{"formula": "Cs2Ge2Cl3Br3", "sg": "Cm", "case": "at 1 GPa", "xc": "r2SCAN+D3(BJ)", "calculated smallest direct gap [eV]": 0.652}
{"formula": "CrFeO3", "sg": "R32", "xc": "PET-OMat-S (machine-learned potential)", "volume [Å³/atom]": 10.4}